Computed values

HSE06 on r2SCAN geometries predicts that a Ga atom (bonded to 4 O; 3.60 Å from the defect) at an O vacancy with one H 2.4 Å away (charge -1; as H on metal; the missing O was bonded to 2 Ga and 1 Zn; the metals nearest to the vacant site are Zn at 1.4 Å, Ga at 1.4 Å, Ga at 2.0 Å, Zn at 3.4 Å and Zn at 3.7 Å) in melt-quenched amorphous InGaZnO<sub>4</sub> (quench rate 3 K/ps) (remark: such values missed their lab check; a learned potential made the glass; it may ionize in a larger cell; metals trap two of the electrons, and in HSE06 such forms are almost never as stable as charge +1) has a C_Q(⁷¹Ga) of 31.2 MHz.
r²SCAN predicts that a Ga atom (with a share of the trapped electrons; neighbours O at 1.86, 1.86 and 1.97 Å; nearest metal Ga at 2.57 Å; 1.44 Å from the defect) at an O vacancy (charge 0; the missing O was bonded to 2 Ga and 1 Zn; nearest metals Ga at 1.4 Å, Zn at 1.7 Å, Ga at 1.8 Å, Zn at 3.3 Å and Ga at 3.5 Å) in amorphous ternary oxide containing gallium and zinc in a mole ratio of 2 to 1 (remark: such values missed their lab check; a learned potential made the glass; the sign means little, as η is near 1) has a C_Q(⁷¹Ga) of 20.1 MHz and a quadrupolar asymmetry of 0.97.